Formula; Space group; System; Method; Remark; Pair binding energy (positive when binding is favorable) [eV]
aluminum (Al); Fm-3m; substitutional-interstitial W-O pair (W on the Al site), 108-site supercell, pair distance 5.23 Å, no shared host neighbors, O coordinated to 4 Al; PBEsol on rescaled r²SCAN geometries; "not checked against measurements; may not be converged with the k-mesh"; 0.044